Simulation summary

r2SCAN+rVV10 run on freestanding (100)-oriented brookite (Pbca) TiO₂ film 2 cation layers thick, indices based on a 9.2 × 5.4 × 5.1 Å unit cell, bare surfaces (remark: not checked against measurements; these methods wrongly put other TiO2 phases below rutile) finished: bulk energy of the corresponding polymorph with respect to rutile (P42/mnm) = -15.8 meV per cation